DFT results

[PET-MAD-S 1.6 (machine-learned potential)] TiTaAlN (P6̄m2): shear modulus (Hill average) = 114.7 GPa, Young's modulus (Hill average) = 276.8 GPa, elastic constant C11 = 282.9 GPa, elastic constant C12 = 75.19 GPa, elastic constant C13 = 93.19 GPa, elastic constant C33 = 330.8 GPa